A (101̄0) slab of H₄NF [#186] (3.8 Å film) was studied in r2SCAN, where its ionization potential (IP) equals 7.0 eV.
A nanosheet of SnPtS₄ [#10] (1 layer) was studied in LDA, where its electron affinity χ equals 5.1 eV.
Fe substituting for Ta in a sheet of TaS2 (1 in 12) was studied in PBEsol (remark: doubtful), where its length of lattice vector a equals 3.320 angstrom, its out-of-plane distance between the outermost atoms equals 3.291 angstrom, its mean distance between the dopant and its 6 nearest neighbours equals 2.323 angstrom and its ΔA_atom/A_atom equals -0.684 %.
Al4SbAs3 [P-43m] was studied in PET-MAD-S 1.6 (machine-learned potential), where its arithmetic mean of the Voigt and Reuss shear moduli equals 36.66 GPa, its Young's modulus (Voigt–Reuss–Hill average) equals 91.76 GPa, its maximum phonon frequency at Γ (simulation cell) equals 379.7 cm-1 and its mixing enthalpy with respect to F4̄3m AlSb and F4̄3m AlAs equals 31.42 meV per atom.
Within r2SCAN+D3(BJ), a sheet of Hf3SSe5 [Cm] (3 layers) is found to have a calculated min. direct gap of 1.105 eV.
SnPb₃Ge₄Si₄ [#8] was studied in MACE-MPA-0 (machine-learned potential), where its transverse elastic wave velocity in the polycrystal equals 1.810 km/s and its θD from elastic constants equals 201.2 K.
Within PBEsol, a neutral O vacancy (next to 1 Sn and 2 V) in VSnO4 [Cmmm] (24-atom cell) is found to have a mean outward displacement of first-shell atoms from the defect site of 0.295 angstrom and a largest atomic shift in the host crystal of 0.382 angstrom.
A (112̄0) slab of YAgF₄ [#166] (6.0 Å film) was studied in SevenNet-l3i5 (machine-learned potential), where its surface energy σ equals 0.4 J m-2.
The (100) surface of SnSi2 [I-4m2] (4.1 Å film, hydrogen-capped) was studied in PBE0@PBE, where its electron affinity χ equals 2.8 eV.
Gold at the iron position (AuFe) (next to 4 Co, 4 Fe and 4 Ni) in Fe₅Co₂PtNi₂ [#99] (20% Au) was studied in r2SCAN (remark: doubtful: it relaxed to a cell whose proportions differ from the given one's by over 8%), where its N(E) within ~0.4 eV of EF equals 0.617 states/eV per atom, its degree of spin polarisation around EF equals -57.45 %, its total spin magnetic moment of the cell equals 17.79 μ_B and its largest on-site spin moment equals 3.265 μ_B.
Within PBE, hafnium at the niobium position (HfNb) (next to 3 C and 3 N) in Nb₃CN₂ [#187] (1 in 12) (remark: doubtful: it includes the strain energy of another functional's geometry) is found to have a ΔE_sub of 0.1 eV.
The (110) surface of CoCuAl [F-43m] (5.8 Å film) was studied in r2SCAN, where its N(E) within ~0.2 eV of EF equals 0.547 states/eV per atom, its degree of spin polarisation around EF equals -41.49 % and its largest on-site spin moment equals 1.792 μ_B.
Within PBEsol, a (110) slab of CoFe [#221] (4.0 Å film) is found to have a ⟨dNN⟩ of 2.332 angstrom, an extent of the slab's atomic coordinates along the surface normal of 1.977 angstrom and a minimum interatomic distance of 2.332 angstrom.
Cs₅RbO₆ [#44] was studied in PBE+D3(BJ), where its effective mass of electrons equals 0.60 mₑ.
Within PBEsol, a neutral indium vacancy defect (VIn) in rocksalt InTe (32-atom cell, In-rich) is found to have a formation enthalpy of 0.5 eV.
A (110) slab of NbP [#109] (7.0 Å film) was studied in PET-OMat-S (machine-learned potential), where its surface energy σ equals 2.1 J m-2.
Within PBEsol, a neutral Sn-on-Ge antisite in Si3GeSn2 [P3m1] (24-atom cell) is found to have a N(E) within ~0.4 eV of EF of 0.112 states/eV per atom.
Within PBEsol, phosphorus at the oxygen position (PO) in alpha-Fe₂O₃ [#167] (16.7% P) is found to have a degree of spin polarisation around EF of -43.86 %, a total spin magnetic moment of the cell of 8.935 μ_B and a largest on-site spin moment of 2.909 μ_B.
Within PBEsol, bromine at the sulfur position (BrS) in LiGaS₂ [#164] (1 in 18) is found to have a length of lattice vector a of 3.531 angstrom, a unit-cell parameter c of 6.082 angstrom, a mean distance between the dopant and its 6 nearest neighbours of 2.732 angstrom and a ΔV_atom/V_atom of 1.916 %.
A (101̄0) slab of La₂Pd₄CdPb [#164] (12.1 Å film) was studied in PBEsol, where its N(E) within ~0.2 eV of EF equals 0.599 states/eV per atom.
Within optB86b-vdW, Ta₃NbS₇Se [#156] (remark: doubtful) is found to have a N(E) within ~0.4 eV of EF of 0.655 states/eV per atom.
A (100) slab of Ag₃Sb [#59] (4.8 Å film) was studied in PET-OMat-S (machine-learned potential), where its surface energy σ equals 0.4 J m-2.
A nanosheet of SnZrO₄ was studied in optB88-vdW, where its reciprocal of the direction-averaged inverse hole effective mass equals 1.859 mₑ.
Within r2SCAN, the (110) surface of YAuPb [F-43m] (7.1 Å film) is found to have a N(E) within ~0.2 eV of EF of 0.859 states/eV per atom.
Zn₂Cd₃SSe₂Te₂ [#8] was studied in PBE, where its enthalpy of formation equals -0.6 eV per atom.
C substituting for N (next to 2 In and 4 Sc) in Sc3InN4 [I4/mmm] (25% C) was studied in TPSS, where its calculated gap between the highest occupied and lowest unoccupied levels equals 0.000 eV.
Within PBE, indium at the tin position (InSn) in ZrTi₂SnTe₈ [#10] (1 in 4) is found to have a N(E) within ~0.4 eV of EF of 0.499 states/eV per atom.
Within HSE06@PBE, a (111) slab of fluorite-type SrCl₂ [#225] (16.0 Å film) is found to have an ionization potential (IP) of 8.2 eV.
Mg₃ZnGe₂Si₂N₈ [#1] was studied in LDA, where its volume per atom equals 11 Å³/atom.
A neutral silicon vacancy defect (VSi) in SrAg₂Si₂ [#139] (25-atom cell, from the pure elements) was studied in PBEsol, where its formation enthalpy equals 1.7 eV.
Within r2SCAN, the (10-10) surface of Ge3Sn [P-3m1] (14.4 Å film, hydrogen-capped) is found to have an ionization potential (IP) of 4.4 eV.
Within r2SCAN, a nanosheet of Bi₂Sb₂Te₅Se (remark: doubtful: it includes the strain energy of another functional's geometry) is found to have an alloy formation energy referenced to the corresponding BiSbTe₃ and BiSbSe₃ sheets of 13.97 meV per atom.